Calculated properties

Within r2SCAN meta-GGA, the (100) face of lanthanum magnesium nitride (La<sub>3</sub>MgN) (Pm-3m) is found to have a surface energy of 0.7 J m-2.